## Ni3Ir3B5 (Cmcm, no. 63)
r²SCAN results
bulk modulus B_0: 255 GPa

## Bi3Mn2SbS8 (Cm, no. 8)
r²SCAN+rVV10 results
bulk modulus B_0: 36 GPa